Calculated properties

Within Boltzmann equation in r2SCAN, MgCrO4 (Cmcm) is found to have a wave-like tunneling fraction of the lattice thermal conductivity at 300 K from the Boltzmann transport equation with r2SCAN of 3.34 %, a κL,max/κL,min at 300 K (r2SCAN, BTE) of 1.82, a lattice thermal conductivity along the least conductive direction at 300 K (BTE, r2SCAN) of 7.32 W m⁻¹ K⁻¹, a r2SCAN BTE mode-averaged phonon linewidth normalized by frequency at 300 K of 1.51 % and an average lattice thermal conductivity at 300 K (r2SCAN) of 9.6 W m⁻¹ K⁻¹.

Gd2Mn2C3 (C2/m, no. 12) was studied in r2SCAN meta-GGA, where its theoretical density equals 8.02 g/cm3, its energy relative to competing phases equals 32 meV per atom, its crystal binding energy relative to isolated atoms equals 5.62 eV/atom and its DOS(EF) equals 0.23 per eV per atom.